Computed values

ωB97M-V/SMD//B3LYP-D4 predicts that the NH3-assisted Si-Ge hydrolysis step in aqueous etching of SiGe (modeled by the Si(OH)3-GeH3 cluster) (3 additional explicit H₂O, etchant at 1 mol L⁻¹, associative reaction path) (remark: this method missed its lab check; ωB97M-V's barriers for Ge and SiGe are far above those from measured etch rates) has an in vacuo electronic energy contribution to the free energy of activation at 25 °C of -55.5 kJ/mol, an implicit solvation term in ΔG‡ (25 °C) of 43.0 kJ/mol, a ΔZPVE term in ΔG‡ (25 °C) of 13.4 kJ/mol, a thermal enthalpy term in the activation free energy at 25 °C of -2.8 kJ/mol and a ΔG‡ − ΔH‡ at 25 °C (entropic term, −TΔS‡) of 60.1 kJ/mol.